| Compound | Symmetry | Theory | Remark | Energy of mixing from Ge2N2O and Ge2N2S in the Cmc21 structure [meV/atom] |
|---|---|---|---|---|
| monoclinic Ge4N4SO | Cm, no. 8 | optB88-vdW | doubtful: it includes the strain energy of another functional's geometry | 5.226 |